crystal, space group, system, theory, remark, result
TaS2, -, "N substituting for S in a sheet, 12.5% N", LDA, -, DOS within ~0.4 eV of EF 0.365 states/eV per atom
Y₅Ir₂Ga, "Fmmm, #69", "Sn(Ga) defect, 1 out of 4", BEEF-vdW, doubtful: it includes the strain energy of another functional's geometry, substitution energy -0.48 eV
Nb₄AlC₃, "P6₃/mmc, #194", "Mg(Al) defect, 16.7% Mg doping", r²SCAN, -, DOS within ~0.4 eV of EF 0.276 states/eV per atom
Hf₃VS₈, "P2/m, #10", "v(S)⁰ defect (site 2 of 4), cell size N_atoms = 24", HSE06+D3(BJ), -, DOS within ~0.4 eV of EF 0.182 states/eV per atom; spin polarization near EF 46.17 %; total magnetization of the cell 3.973 Bohr magnetons; largest local magnetic moment (spin contribution) 1.730 Bohr magnetons
In₄NPAs₂, "Pmm2, #25", "P(As)⁰ defect, 32 atoms per supercell, pure elements as reference", r²SCAN, -, E_f -0.05 eV
Hf₂TaGe₂, "P4/mbm, #127", "V(Ge)⁰ defect, cell size N_atoms = 30", LAK, -, DOS within ~0.4 eV of EF 0.481 states/eV per atom
A15 Mo₃Al, "Pm3̄n, #223", "As(Mo) defect, 1 out of 24", PBEsol, -, substitution energy 1.68 eV
TaRhP, "Pnma, #62", "Sb(P) defect, 1 out of 8", r²SCAN, -, "a 6.394 Å; unit-cell parameter b 3.746 Å; lattice constant c 7.297 Å; doped-site bond distance d_avg, averaged over the 9 nearest neighbours 2.720 Å; atomic volume change ΔΩ/Ω0 3.546 %"
WMo₅N₆, "R32, #155", "V(Mo)⁰ defect (site 1 of 3), 48 atoms per supercell, pure elements as reference", HSE06, doubtful: it includes the strain energy of another functional's geometry, E_f -1.51 eV
Fe₂Pt₂PdNi(0 1 0) surface, "Cm, #8", 7.6 Å thick film, PBEsol, -, work function 5.04 eV
CsCl-type RuAl, -, "Li(Al) defect, 1 out of 16", PET-OMat-S (machine-learned potential), -, substitution energy 2.30 eV
Ti₆CoGa₂, "P6̄2m, #189", -, LDA, -, bulk elastic modulus 146 GPa
YMnCo₄, "F4̄3m, #216", "V(Y)⁰ defect, cell size N_atoms = 24", PBEsol, -, DOS within ~0.4 eV of EF 1.098 states/eV per atom; spin polarization near EF -52.44 %; largest local magnetic moment (spin contribution) 3.663 Bohr magnetons
La₂Ni₃ZnSi₄, "P4̄m2, #115", -, PBEsol, -, DOS within ~0.4 eV of EF 0.438 states/eV per atom
MnCo₂Al, "P4/mmm, #123", -, r²SCAN, -, a 3.991 Å; lattice constant c 2.852 Å
MnAlGe, Pnma, "(100) surface, 12.4 Å film", mBEEF, -, magnetic moment 0.88 μ_B/atom